{"compound": "Pb5SSe4", "space_group": "I4/m", "system": "(110) surface, 13.6 Å film", "method": "LDA (VWN)", "remark": "doubtful: it includes the strain energy of another functional's geometry", "specific surface energy [J m-2]": 0.4}
{"compound": "ordered Hf0.5Zr0.5Si(110) slab", "space_group": "P4/mmm", "system": "film 10.6 angstroms in thickness", "method": "DFT (PBEsol)", "specific surface energy [J m-2]": 1.2}
{"compound": "yttrium zirconium arsenide (Y2ZrAs3)", "space_group": "I4/mmm", "system": "(110) facet, film 11.3 angstroms in thickness", "method": "PET-OMat-S (machine-learned potential)", "specific surface energy [J m-2]": 0.6}
{"compound": "intermetallic Ta5Pd(101) slab", "space_group": "P4/mmm", "system": "film 12.4 angstroms in thickness", "method": "DFT (PBEsol)", "specific surface energy [J m-2]": 2.7}
{"compound": "SrCoO6At", "space_group": "P312", "system": "(11-20) surface, 5.2 Å film", "method": "DFT (PBEsol)", "specific surface energy [J m-2]": 0.6}
{"compound": "CaScSe2", "space_group": "R-3m", "system": "(11-20) surface, 7.9 Å film", "method": "r2SCAN meta-GGA", "specific surface energy [J m-2]": 0.9}
{"compound": "YCrO3", "space_group": "Pnma", "system": "(001) surface, 7.8 Å film", "method": "CHGNet 0.3.0 (machine-learned potential)", "remark": "not the ground state", "specific surface energy [J m-2]": 1.1}
{"compound": "manganese rhodium germanide (Mn2Rh3Ge)", "space_group": "Cmmm", "system": "(010) facet, film 19.2 angstroms in thickness", "method": "DFT (PBEsol)", "specific surface energy [J m-2]": 1.7}